harmonic transition-state theory on r2SCAN+rVV10//rev-vdW-DF2 run on elementary step Rh(hfac)(CO)2* → Rh(CF3C(O)CC(CF3)O)(CO)2* + H* on B-precovered Rh(111) (23.5 B/nm²), 1.57 nm² cell, hfac: hexafluoroacetylacetonate (remark: the same calculation in rev-vdW-DF2 missed its lab check on clean surfaces' barriers; the layer has a lower arrangement that the search missed; the barrier may be too high, as the path starts above the reactants' lowest state; the surface itself rearranges; the layer rearranges into a higher form than its reference, and a lower one may exist; the search may have missed a lower arrangement of the layer; only an estimate, as no saddle converged; the slab's lower magnetic state isn't used; may be too fast, as any rise to the separated fragments isn't counted) finished: log10 of the probability of reaction per surface impingement from the gas at 300 °C = 0.0